{"compound": "orthorhombic ScZrCu6", "space_group": "Pmm2, orthorhombic", "method": "r2SCAN meta-GGA", "Im ε_inter at ħω = 0.5 eV": 88, "Im ε_inter at ħω = 0.75 eV": 43, "Im ε_inter at ħω = 1 eV": 28, "Im ε_inter at ħω = 1.25 eV": 21, "Im ε_inter at ħω = 1.5 eV": 16, "Im ε_inter at ħω = 2 eV": 13}